DFT results

Q: What does r2SCAN give for TaRuP (Pnma)?
A: The u_rms(Ta) along a at 298 K is 0.056 Å, the root mean square displacement (RMSD) of Ta along the crystallographic b axis at 298 K is 0.069 Å, the √⟨u_c²⟩ of Ta at 298 K is 0.053 Å, the u_rms(Ru) along a at 298 K is 0.054 Å, the root mean square displacement (RMSD) of Ru along the crystallographic b axis at 298 K is 0.054 Å and the √⟨u_c²⟩ of Ru at 298 K is 0.058 Å.

Q: What does r2SCAN give for Be2Si2As3P (C2)?
A: The pressure shift rate of the highest-frequency vibrational mode is 9.1 cm-1/GPa, the Gruneisen parameter of the highest phonon mode is 1.41, the γ_min for phonon modes with ω ≥ 50 cm-1 is -0.5 and the incompressibility is 88 GPa.

Task: estimate the r2SCAN+rVV10 result for olivine-type CaYbInS4 (absolute temperature 600 K).
Answer: frequency below which phonons contribute 50% of κ_L in 100 nm grains 38 cm^-1 and frequency below which phonons contribute 90% of κ_L in 100 nm grains 130 cm^-1

Q: What does r2SCAN give for Pr3NbO4Cl6 (P63/m) (remark: has imaginary modes)?
A: The high-frequency relative permittivity is 3.98, the real part of the refractive index is 2.00, the birefringence is 0.109, the electronic zero-frequency reflectivity R(0) is 0.110, the electronic polarizability volume is 33.7 Å³ per formula unit and the maximum polar-mode LO frequency ω_LO is 759 cm^-1.

Q: What does r2SCAN+U give for FeCrTeO6 (P42nm)?
A: The average on-site force constant of Fe is 247 N/m, the average on-site force constant of Cr is 349 N/m, the average on-site force constant of Te is 690 N/m and the average on-site force constant of O is 250 N/m.

Q: What does r2SCAN give for Ba2Cu2Cd2S5 (C2/m) (at 300 K)?
A: The median velocity of phonons carrying heat along the worst-conducting direction is 1.2 km/s and the median heat-carrier lifetime in the least thermally conductive direction is 9.4 ps.

Q: What does HSE06 + SOC give for p-type carriers in WO3 (P21/c)?
A: The largest ratio of power factor to scattering time at 300 K is 18 ×10¹⁰ W/(m K² s), the largest ratio of power factor to scattering time at 600 K is 45 ×10¹⁰ W/(m K² s) and the largest ratio of power factor to scattering time at 900 K is 64 ×10¹⁰ W/(m K² s).

Q: What does HSE06 + SOC give for holes in Cs2PdI2Br4 (I4/mmm)?
A: The 300 K Seebeck coefficient when doped to 1e+18 carriers per cubic centimeter is 518 μV/K, the 300 K Seebeck coefficient when doped to 1e+19 carriers per cubic centimeter is 324 μV/K, the 300 K Seebeck coefficient when doped to 1e+20 carriers per cubic centimeter is 162 μV/K and the 300 K Seebeck coefficient when doped to 1e+21 carriers per cubic centimeter is 64 μV/K.